Calculations on BaCaRhIn2 (P4/mmm) with r2SCAN meta-GGA yield an elastic constant (C11) of 130 GPa, an elastic constant (C12) of 12.5 GPa, an elastic constant (C13) of 18.0 GPa, an elastic constant (C33) of 103 GPa, an elastic constant (C44) of 14.8 GPa and an elastic constant (C66) of 12.9 GPa.
With r²SCAN+U+rVV10, we obtain for VBr3 (P-1) an elastic constant (C45) of 0.1 GPa, an elastic constant (C46) of 1.5 GPa and an elastic constant (C56) of 0.1 GPa.
With r2SCAN meta-GGA, we obtain for PtBe12 (I4/mmm) an elastic constant (C11) of 335 GPa, an elastic constant (C12) of 59.0 GPa, an elastic constant (C13) of 29.8 GPa, an elastic constant (C33) of 334 GPa, an elastic constant (C44) of 41.8 GPa and an elastic constant (C66) of 129 GPa.
With r2SCAN meta-GGA, we obtain for LaMg9Zn3 (C2/m, #12) an elastic constant (C11) of 94.0 GPa, an elastic constant (C12) of 23.5 GPa, an elastic constant (C13) of 21.3 GPa, an elastic constant (C22) of 94.9 GPa, an elastic constant (C23) of 27.1 GPa and an elastic constant (C33) of 99.6 GPa.
Calculations on Pt2AlO6 (Pnnm) with r2SCAN meta-GGA yield an elastic constant (C11) of 177 GPa, an elastic constant (C12) of 120 GPa, an elastic constant (C13) of 159 GPa, an elastic constant (C22) of 416 GPa, an elastic constant (C23) of 160 GPa and an elastic constant (C33) of 385 GPa.
With r2SCAN meta-GGA, we obtain for Hf2ZrFe9 (R-3m) an elastic constant (C11) of 291 GPa, an elastic constant (C12) of 96.3 GPa, an elastic constant (C13) of 90.0 GPa, an elastic constant (C33) of 304 GPa, an elastic constant (C44) of 82.9 GPa and an elastic constant (C14) of 10.0 GPa.
Calculations on Mn2Ga (Pnma, #62) with r2SCAN meta-GGA yield an elastic constant (C44) of 89.8 GPa, an elastic constant (C55) of 27.0 GPa and an elastic constant (C66) of 72.5 GPa.
Calculations on Ba4Sr3Ca4 (C2/m, #12) with r2SCAN meta-GGA yield an elastic constant (C11) of 26.9 GPa, an elastic constant (C12) of 7.2 GPa, an elastic constant (C13) of 1.2 GPa, an elastic constant (C22) of 24.7 GPa, an elastic constant (C23) of 3.7 GPa and an elastic constant (C33) of 26.3 GPa.